DFT results

formula & symmetry & case & method & remark & result \\
\hline
Ti$_{3}$Fe$_{2}$Ni & P4/mmm & - & r2SCAN+rVV10 & - & volume per atom 12.8 Å³/atom \\
InSnSb$_{2}$ & R$\bar{3}$m & - & HISS & doubtful & density of electronic states g(E) within roughly 0.2 eV on either side of the Fermi level 0.381 states/eV per atom \\
LaScGa$_{2}$ & P4/mmm & - & BEEF-vdW & - & calculated bandgap 0.00 eV \\
thortveitite-type Y$_{2}$Si$_{2}$O$_{7}$ & - & (100) plane strained biaxially by +1.5% & DFT-HSE06 & - & calculated smallest valence-to-conduction band gap at the same k-point 6.565 eV \\